First-principles data

With r2SCAN+rVV10 with HSE06 band edges, we obtain for the monoclinic Zn₂V₂O₇(021)/cubic ZnS(110) heterojunction a valence band lineup (film measured from the substrate) of -1.87 eV and a conduction band lineup (film measured from the substrate) of -1.83 eV. With r2SCAN+rVV10 with HSE06 band edges, we obtain for the pyrochlore Lu₂Sn₂O₇(110)/cubic ZrO₂(110) heterojunction a valence band lineup (film measured from the substrate) of -0.37 eV and a conduction band lineup (film measured from the substrate) of -0.91 eV. With r2SCAN+rVV10 with HSE06 band edges, we obtain for the tetragonal Cu₂WS₄(001)/tetragonal BaSrTi₂O₆(110) [perovskite (100)] heterojunction a valence band lineup (film measured from the substrate) of 0.15 eV and a conduction band lineup (film measured from the substrate) of -0.85 eV. With HSE06, we obtain for I-42d ZnGeAs2(100) on I-42d MgGeP2(001) (remark: not checked against measurements) a valence band lineup (film measured from the substrate) of 0.68 eV and a conduction band lineup (film measured from the substrate) of -0.36 eV. With r2SCAN+rVV10 with HSE06 band edges, we obtain for the orthorhombic CaNb₂O₄(100)/tetragonal AlGaAs₂(100) [zincblende (110)] heterojunction a valence band lineup (film measured from the substrate) of 0.80 eV and a conduction band lineup (film measured from the substrate) of 1.14 eV. Calculations on the tetragonal InGaP₂(112) [zincblende (110)]/cubic InSb(110) heterojunction with r2SCAN+rVV10 with HSE06 band edges yield a valence band lineup (film measured from the substrate) of -0.69 eV and a conduction band lineup (film measured from the substrate) of 1.00 eV. Calculations on the monoclinic Al₂O₃(100)/zinc-blende BeTe(110) heterojunction with r2SCAN+rVV10 with HSE06 band edges yield a valence band lineup (film measured from the substrate) of -3.68 eV and a conduction band lineup (film measured from the substrate) of 0.58 eV. Calculations on the chalcopyrite MgGeAs₂(001)/cubic CdS(100) heterojunction with r2SCAN+rVV10 with HSE06 band edges (remark: not checked against measurements) yield a valence band lineup (film measured from the substrate) of 0.97 eV and a conduction band lineup (film measured from the substrate) of 0.38 eV. Calculations on the tetragonal ZnGa₂S₄(100)/wurtzite-derived Zn₂PN₃(100) heterojunction with r2SCAN+rVV10 with HSE06 band edges yield a valence band lineup (film measured from the substrate) of -2.41 eV and a conduction band lineup (film measured from the substrate) of -3.04 eV. With r2SCAN+rVV10 with HSE06 band edges, we obtain for the tetragonal AgAlS₂(110)/zircon-type HfSiO₄(101) heterojunction a valence band lineup (film measured from the substrate) of 2.25 eV and a conduction band lineup (film measured from the substrate) of -1.85 eV. Calculations on Fd-3m Ge(110) on F-43m CdS(110) with r2SCAN+rVV10 yield a valence band lineup (film measured from the substrate) of 1.62 eV. In the lab, the interface of Ge with CdS shows a valence band offset of 1.73 eV (Ge's edge is the higher). Calculations on the orthorhombic Rb₂S₃(100)/monoclinic As₂Se₃(010) heterojunction with r2SCAN+rVV10 with HSE06 band edges yield a valence band lineup (film measured from the substrate) of 0.58 eV and a conduction band lineup (film measured from the substrate) of 1.01 eV. Calculations on the cubic BaSe(100)/orthorhombic Mg₂SiO₄(100) heterojunction with r2SCAN+rVV10 with HSE06 band edges yield a valence band lineup (film measured from the substrate) of 2.17 eV and a conduction band lineup (film measured from the substrate) of -1.95 eV. With r2SCAN+rVV10 with HSE06 band edges, we obtain for the pyroxene-type BiGaO₃(001)/anti-PbCl2-type Cs₂S(100) heterojunction a valence band lineup (film measured from the substrate) of -0.97 eV and a conduction band lineup (film measured from the substrate) of -1.25 eV. Calculations on F-43m BeS(110) on P-3m1 SnSe2(0001) with r2SCAN+rVV10 with HSE06 band edges yield a valence band lineup (film measured from the substrate) of -0.58 eV and a conduction band lineup (film measured from the substrate) of 2.23 eV. Calculations on Pnma LaYO3(100) on Ia-3 Mg3P2(110) with r2SCAN+rVV10 with HSE06 band edges yield a valence band lineup (film measured from the substrate) of -1.94 eV and a conduction band lineup (film measured from the substrate) of 2.18 eV.